| crystal | symmetry | system | functional | remark | result | lab value |
|---|---|---|---|---|---|---|
| SrCdZn3Se5 | P213 | - | r²SCAN+rVV10 | - | mean surface energy of the equilibrium shape 0.54 J/m²; flatness of the equilibrium shape 1; elongation of the equilibrium shape 1; sphericity of the equilibrium shape 0.95; formation energy of a 5 nm particle -0.932 eV per atom | - |
| Ta₁₇Sb₃Se₄ | Cmm2, orthorhombic | - | DFT (r2SCAN) | - | mean surface energy of the equilibrium shape 0.55 J/m²; share of the equilibrium shape on its main form of face 75 %; flatness of the equilibrium shape 6.18; elongation of the equilibrium shape 1.02; sphericity of the equilibrium shape 0.56; formation energy of a 5 nm particle -0.089 eV per atom | - |
| Al₂CuO₄H | R-3m, rhombohedral | - | r²SCAN+U | - | mean surface energy of the equilibrium shape 0.90 J/m²; share of the equilibrium shape on its main form of face 41 %; flatness of the equilibrium shape 1.58; elongation of the equilibrium shape 1; sphericity of the equilibrium shape 0.83; formation energy of a 5 nm particle -2.389 eV per atom | - |
| CaLa2O2 | I4/mmm | - | DFT-PBEsol | - | mean surface energy of the equilibrium shape 0.55 J/m²; flatness of the equilibrium shape 1.26; elongation of the equilibrium shape 1; sphericity of the equilibrium shape 0.92; formation energy of a 5 nm particle -2.117 eV per atom | - |
| Ni₆Co₁₄Li | P-3m1, trigonal | - | DFT (r2SCAN) | - | mean surface energy of the equilibrium shape 1.73 J/m²; share of the equilibrium shape on its main form of face 50 %; flatness of the equilibrium shape 1.97; elongation of the equilibrium shape 1; formation energy of a 5 nm particle 0.184 eV per atom | - |
| InZn₂HgNaTe₅ | P2₁2₁2₁, orthorhombic | - | r²SCAN+rVV10 | - | mean surface energy of the equilibrium shape 0.38 J/m²; share of the equilibrium shape on its main form of face 18 %; flatness of the equilibrium shape 1.19; elongation of the equilibrium shape 1.01; sphericity of the equilibrium shape 0.95; formation energy of a 5 nm particle -0.414 eV per atom | - |
| SnKAs | P-3m1, trigonal | face: (0 0 1) | r²SCAN+rVV10 | with most of the surface rearranged | mean surface energy of the equilibrium shape 0.53 J/m²; share of the equilibrium shape on its main form of face 42 %; flatness of the equilibrium shape 1.16; elongation of the equilibrium shape 1; sphericity of the equilibrium shape 0.96; formation energy of a 5 nm particle -0.353 eV per atom | - |
| Ag | P-31m, trigonal | - | r²SCAN+rVV10 | with most of the surface rearranged | mean surface energy of the equilibrium shape 1.01 J/m²; share of the equilibrium shape on its main form of face 38 %; flatness of the equilibrium shape 1.23; elongation of the equilibrium shape 1; sphericity of the equilibrium shape 0.93; formation energy of a 5 nm particle 0.216 eV per atom | Ag (Fm-3m): mean surface energy = 1.14 J/m² (crystal-vapour) |
| MgF₂ | Pnma, orthorhombic | - | r²SCAN+rVV10 | - | mean surface energy of the equilibrium shape 0.69 J/m²; share of the equilibrium shape on its main form of face 28 %; flatness of the equilibrium shape 1.58; elongation of the equilibrium shape 1.05; formation energy of a 5 nm particle -3.712 eV per atom | - |
| Ti₅InO₄Te₂ | P4/mmm, tetragonal | - | DFT (r2SCAN) | - | mean surface energy of the equilibrium shape 0.31 J/m²; share of the equilibrium shape on its main form of face 74 %; flatness of the equilibrium shape 5.8; elongation of the equilibrium shape 1; sphericity of the equilibrium shape 0.58; formation energy of a 5 nm particle -1.961 eV per atom | - |
| SnAs₇ | R-3m, rhombohedral | - | r²SCAN+rVV10 | - | mean surface energy of the equilibrium shape 0.49 J/m²; share of the equilibrium shape on its main form of face 32 %; flatness of the equilibrium shape 1.87; elongation of the equilibrium shape 1; sphericity of the equilibrium shape 0.86; formation energy of a 5 nm particle 0.090 eV per atom | - |
| Ta₃Ba₂CsO₁₀ | P4/mmm, tetragonal | - | DFT (r2SCAN) | - | mean surface energy of the equilibrium shape 0.52 J/m²; share of the equilibrium shape on its main form of face 64 %; flatness of the equilibrium shape 3.46; elongation of the equilibrium shape 1; sphericity of the equilibrium shape 0.71; formation energy of a 5 nm particle -3.085 eV per atom | - |
| Co₃CsGe₄ | R-3m, rhombohedral | - | r²SCAN+rVV10 | - | mean surface energy of the equilibrium shape 0.28 J/m²; share of the equilibrium shape on its main form of face 80 %; flatness of the equilibrium shape 8.23; elongation of the equilibrium shape 1 | - |
| ScKO₂ | R-3m, rhombohedral | - | DFT (r2SCAN) | - | mean surface energy of the equilibrium shape 0.64 J/m²; share of the equilibrium shape on its main form of face 92 %; flatness of the equilibrium shape 1; elongation of the equilibrium shape 1.09; sphericity of the equilibrium shape 0.83; formation energy of a 5 nm particle -2.946 eV per atom | - |
| Hf₄NaN₅ | R-3m, rhombohedral | - | r²SCAN+rVV10 | - | mean surface energy of the equilibrium shape 1.55 J/m²; share of the equilibrium shape on its main form of face 65 %; flatness of the equilibrium shape 1.75; elongation of the equilibrium shape 1; sphericity of the equilibrium shape 0.81; formation energy of a 5 nm particle -1.643 eV per atom | - |
| SrSbH₂TeO₇F | P2₁/c, monoclinic | - | DFT (r2SCAN) | - | mean surface energy of the equilibrium shape 0.60 J/m²; share of the equilibrium shape on its main form of face 33 %; flatness of the equilibrium shape 1.26; elongation of the equilibrium shape 1.51; sphericity of the equilibrium shape 0.89; formation energy of a 5 nm particle -1.656 eV per atom | - |
| Mo₂OsSr₂TlO₁₂ | C2/c, monoclinic | - | DFT (r2SCAN) | - | mean surface energy of the equilibrium shape 0.24 J/m²; share of the equilibrium shape on its main form of face 62 %; flatness of the equilibrium shape 3.64; elongation of the equilibrium shape 1.03; sphericity of the equilibrium shape 0.71; formation energy of a 5 nm particle -2.135 eV per atom | - |
| Hg₂Hf₃C₂ | R-3m, rhombohedral | - | DFT (r2SCAN) | - | mean surface energy of the equilibrium shape 1.39 J/m²; share of the equilibrium shape on its main form of face 38 %; flatness of the equilibrium shape 1.5; elongation of the equilibrium shape 1; sphericity of the equilibrium shape 0.85; formation energy of a 5 nm particle -0.547 eV per atom | - |
| GeSb2Te5 | C2/m | - | r²SCAN+rVV10 | with most of the surface rearranged | mean surface energy of the equilibrium shape 0.16 J/m²; share of the equilibrium shape on its main form of face 43 %; flatness of the equilibrium shape 1.06; elongation of the equilibrium shape 1.03; formation energy of a 5 nm particle 0.054 eV per atom | - |
| SrAg2O4 | P42/mmc | - | DFT (r2SCAN) | - | mean surface energy of the equilibrium shape 0.71 J/m²; share of the equilibrium shape on its main form of face 39 %; flatness of the equilibrium shape 1; elongation of the equilibrium shape 1.53; sphericity of the equilibrium shape 0.90; formation energy of a 5 nm particle -0.881 eV per atom | - |
| BiSb₃O₆ | Pnma, orthorhombic | - | DFT (r2SCAN) | - | mean surface energy of the equilibrium shape 0.11 J/m²; flatness of the equilibrium shape 1.11; elongation of the equilibrium shape 1.2; formation energy of a 5 nm particle -1.355 eV per atom | - |
| Al₅CuS₈ thiospinel | - | - | r²SCAN+rVV10 | - | mean surface energy of the equilibrium shape 0.63 J/m²; share of the equilibrium shape on its main form of face 93 %; flatness of the equilibrium shape 1; elongation of the equilibrium shape 1; formation energy of a 5 nm particle -1.103 eV per atom | - |
| TiB₃O₆ | Pnma, orthorhombic | - | DFT (r2SCAN) | - | mean surface energy of the equilibrium shape 0.62 J/m²; flatness of the equilibrium shape 1.99; elongation of the equilibrium shape 1.02; sphericity of the equilibrium shape 0.84; formation energy of a 5 nm particle -2.616 eV per atom | - |
| Ca20PbHgSn6As6Se18 | P-31m | - | r²SCAN+rVV10 | - | mean surface energy of the equilibrium shape 0.37 J/m²; share of the equilibrium shape on its main form of face 51 %; flatness of the equilibrium shape 2.83; elongation of the equilibrium shape 1; sphericity of the equilibrium shape 0.71; formation energy of a 5 nm particle -1.607 eV per atom | - |